compound  space group  method  remark  photon energy at which the direct absorption coefficient reaches 1 μm⁻¹ [eV]  theoretical excess of the optical onset over the energy gap [eV]  photon energy at which the direct absorption coefficient reaches 10 μm⁻¹ [eV]  589 nm absorption coefficient due to k-conserving transitions [per μm]  theoretical maximum power conversion efficiency of a 0.5 μm thick solar cell from direct absorption [%]
BaGe₄O₉  P321  r2SCAN shifted to the HSE06 gap  -  5.44  0.24  6.25  0.00  0.0
BaY₃F₁₁  P-1  r2SCAN shifted to the HSE06 gap  -  9.57  0.08  10.25  0.00  0.0
K₄V₂O₅S₂  C2/m  r2SCAN shifted to the HSE06 gap  -  2.99  0.20  3.28  0.00  4.4
KBiCl4  C2/c  r2SCAN shifted to the HSE06 gap+SOC  -  3.75  0.05  3.76  0.00  0.4
C12H28N6NiS2  P-1  r2SCAN+rVV10 shifted to the HSE06 gap  -  4.89  0.31  6.08  0.00  0.0
C₁₁H₁₄BrNO₃S  P-1  r2SCAN+rVV10 shifted to the HSE06 gap  -  4.91  0.16  5.03  0.00  0.0
Cs₂Pt(IO₃)₆  R-3  r2SCAN shifted to the HSE06 gap  -  4.10  0.06  4.69  0.00  0.0
Ba2Ti6O11N2  Cm  r2SCAN shifted to the HSE06 gap  -  3.13  0.05  3.18  0.00  3.2
CsCaCuH4  P21/m  r2SCAN shifted to the HSE06 gap  -  3.80  0.37  4.12  0.00  0.2
Tl3Mn2Br2Cl5  I4/mmm  r2SCAN+U+rVV10 shifted to the HSE06 gap  -  4.57  0.03  4.85  0.00  0.0
SrMg2H6  P4/mmm  r2SCAN shifted to the HSE06 gap  -  3.91  0.15  5.83  0.00  0.2
CsEuW₂O₈  C2/c  r2SCAN shifted to the HSE06 gap  -  3.07  0.09  3.16  0.00  4.0
MgFeO(BO3)  Pnma  r2SCAN+U shifted to the HSE06 gap  -  3.53  0.06  3.72  0.00  1.1
Pr₃NbO₄Cl₆  P6₃/m  r2SCAN shifted to the HSE06 gap  4f levels left out  4.81  0.32  5.27  0.00  0.0
CaO  P6₃/mmc  r2SCAN shifted to the HSE06 gap  -  4.82  0.24  5.90  0.00  0.0
C14H10O2N2Cl2  P-1  r2SCAN+rVV10 shifted to the HSE06 gap  -  4.20  0.21  4.20  0.00  0.0